Calculated properties

According to r2SCAN ΔSCF on r2SCAN+rVV10 geometries, a surface Ti atom (bonded to 3 O, and to N of the adsorbate; 0.9 Å above the adsorbate-free surface's top heavy atom) beside the adsorbed product of the step Hf(NMe2)3* → Hf(NMe2)2* + NMe2* (earlier: Hf(NMe2)4 dissociates at its bond to NMe2) on bare anatase TiO2(101) (coverage 0.86 per nm²) (remark: its lab check passed, but had no case like this; the product may have lower forms; less sure for a transition metal in a compound) has an initial-state part of the Ti 2p3/2 shift (relative to the substrate's own line) of -1.36 eV.